{"compound": "TiCrC", "space_group": "R3m", "method": "DFT-LDA", "DOS near EF (about ±0.2 eV) [states/eV per atom]": 0.872, "average Fermi velocity [10⁵ m/s]": 2.295}
{"compound": "(10-10) LaPdSn surface", "space_group": "P-62m", "system": "19.7 Å film", "method": "WC", "DOS near EF (about ±0.2 eV) [states/eV per atom]": 0.463}
{"compound": "(110) FeCo4Al3 surface", "space_group": "P4/mmm", "system": "10.0 Å film", "method": "DFT (PBEsol)", "DOS near EF (about ±0.2 eV) [states/eV per atom]": 0.595, "spin polarization P close to the Fermi level [%]": -12.86, "largest local spin magnetic moment μ_spin [μB]": 2.850}
{"compound": "(010) TiV2WN2 surface", "space_group": "Imm2", "system": "8.4 Å film", "method": "r2SCAN meta-GGA", "DOS near EF (about ±0.2 eV) [states/eV per atom]": 0.809}
{"compound": "(100) LaNiCuSi2 surface", "space_group": "I-4m2", "system": "8.2 Å film", "method": "HISS", "DOS near EF (about ±0.2 eV) [states/eV per atom]": 0.535}
{"compound": "(001) Ti2TaSi6 surface", "space_group": "C222", "system": "6.5 Å film", "method": "optB86b-vdW", "DOS near EF (about ±0.2 eV) [states/eV per atom]": 0.978}
{"compound": "(110) Pd4AuZn5 surface", "space_group": "P4/mmm", "system": "8.1 Å film", "method": "r²SCAN+rVV10+SOC", "remark": "doubtful", "DOS near EF (about ±0.2 eV) [states/eV per atom]": 0.406}
{"compound": "Ti2MoMn3", "space_group": "P4/mmm", "method": "HISS", "DOS near EF (about ±0.2 eV) [states/eV per atom]": 0.265, "spin polarization P close to the Fermi level [%]": -27.91, "largest local spin magnetic moment μ_spin [μB]": 1.296}
{"compound": "V4C3", "space_group": "R-3m", "system": "(10-11) surface, 7.5 Å film", "method": "r2SCAN meta-GGA", "DOS near EF (about ±0.2 eV) [states/eV per atom]": 0.501}
{"compound": "Ti4AlC2S", "space_group": "P-6m2", "system": "(11-20) surface, 6.2 Å film", "method": "HISS", "DOS near EF (about ±0.2 eV) [states/eV per atom]": 0.294}
{"compound": "ScInTe2", "space_group": "R-3m", "system": "(10-10) surface, 10.8 Å film", "method": "N12", "DOS near EF (about ±0.2 eV) [states/eV per atom]": 0.357}
{"compound": "V4AuAlC2", "space_group": "P-6m2", "method": "HSE06 hybrid DFT", "DOS near EF (about ±0.2 eV) [states/eV per atom]": 0.369}
{"compound": "(11-20) NbRuGe surface", "space_group": "P-6m2", "system": "6.4 Å film", "method": "HSE12", "DOS near EF (about ±0.2 eV) [states/eV per atom]": 0.636}
{"compound": "(001) Ti4Pd4Zn surface", "space_group": "I4/mmm", "system": "7.6 Å film", "method": "HSE06 hybrid DFT", "DOS near EF (about ±0.2 eV) [states/eV per atom]": 0.512}
{"compound": "ScHf2Zn9", "system": "(100)-oriented film, about 8 Å thick (on the ordered crystal's own axes)", "method": "r2SCAN meta-GGA", "DOS near EF (about ±0.2 eV) [states/eV per atom]": 0.567}
{"compound": "(110) Y3Ru2Zn surface", "space_group": "P4/mmm", "system": "9.6 Å film", "method": "HISS", "remark": "doubtful", "DOS near EF (about ±0.2 eV) [states/eV per atom]": 0.598}
{"compound": "(101) RhAuIn4 surface", "space_group": "P4/mmm", "system": "7.4 Å film", "method": "BEEF-vdW", "remark": "doubtful", "DOS near EF (about ±0.2 eV) [states/eV per atom]": 0.529}
{"compound": "(11-20) ordered Hf1.5Zr0.5CSn surface", "space_group": "P3m1", "system": "5.0 Å film", "method": "DFT (PBEsol)", "remark": "doubtful", "DOS near EF (about ±0.2 eV) [states/eV per atom]": 0.689}
{"compound": "(100) Ti5PtZn2 surface", "space_group": "I4/mmm", "system": "9.5 Å film", "method": "HSE06 hybrid DFT", "DOS near EF (about ±0.2 eV) [states/eV per atom]": 0.857}
{"compound": "(100) Zr2PdH2 surface", "space_group": "I4/mmm", "system": "6.3 Å film", "method": "DFT (PBEsol)", "DOS near EF (about ±0.2 eV) [states/eV per atom]": 0.741}
{"compound": "(100) SrMg6La5 surface", "space_group": "Immm", "system": "8.3 Å film", "method": "r²SCAN+SOC", "DOS near EF (about ±0.2 eV) [states/eV per atom]": 1.054}
{"compound": "(100) CaPt3Si surface", "space_group": "I4mm", "system": "8.0 Å film", "method": "r2SCAN meta-GGA", "remark": "doubtful", "DOS near EF (about ±0.2 eV) [states/eV per atom]": 0.353}
{"compound": "(11-20) VMo2CrN4 surface", "space_group": "P3m1", "system": "6.9 Å film", "method": "DFT-LDA", "DOS near EF (about ±0.2 eV) [states/eV per atom]": 0.666}
{"compound": "(010) SrRh2Bi2 surface", "space_group": "P21/m", "system": "7.1 Å film", "method": "r2SCAN meta-GGA", "DOS near EF (about ±0.2 eV) [states/eV per atom]": 0.650}
{"compound": "RhPtGe", "space_group": "F-43m", "system": "(110) surface, 4.1 Å film", "method": "r2SCAN meta-GGA", "DOS near EF (about ±0.2 eV) [states/eV per atom]": 0.983}
{"compound": "(10-10) Zr2CuZn6 surface", "space_group": "P-3m1", "system": "9.3 Å film", "method": "DFT (PBEsol)", "DOS near EF (about ±0.2 eV) [states/eV per atom]": 0.624}
{"compound": "(100) TiSiNbGe3 surface", "space_group": "C2", "system": "6.4 Å film", "method": "r2SCAN meta-GGA", "DOS near EF (about ±0.2 eV) [states/eV per atom]": 0.502}
{"compound": "(10-10) VGaO3 surface", "space_group": "P63/mmc", "system": "8.2 Å film", "method": "DFT (PBEsol)", "DOS near EF (about ±0.2 eV) [states/eV per atom]": 0.426, "spin polarization P close to the Fermi level [%]": 98.69, "largest local spin magnetic moment μ_spin [μB]": 1.607}
{"compound": "Hf2TaMoSi2", "space_group": "Pmn21", "system": "(100) surface, 7.0 Å film", "method": "r2SCAN meta-GGA", "DOS near EF (about ±0.2 eV) [states/eV per atom]": 0.582}
{"compound": "SrCuRhSb2", "space_group": "P4/nmm", "system": "(100) surface, 9.1 Å film", "method": "v2-sregTM", "DOS near EF (about ±0.2 eV) [states/eV per atom]": 0.486}
{"compound": "(100) ScRhCu2 surface", "space_group": "I4/mmm", "system": "7.3 Å film", "method": "DFT (PBEsol)", "DOS near EF (about ±0.2 eV) [states/eV per atom]": 0.390}
{"compound": "(100) MgLaPd2Al surface", "space_group": "P4/nmm", "system": "6.4 Å film", "method": "WC", "DOS near EF (about ±0.2 eV) [states/eV per atom]": 0.660}